{"formula": "Y2Si2Se7", "sg": "C2/m, #12", "xc": "r²SCAN", "remark": "without LO-TO splitting", "highest phonon wavenumber at q = 0 (without LO–TO splitting) [cm^-1]": 429}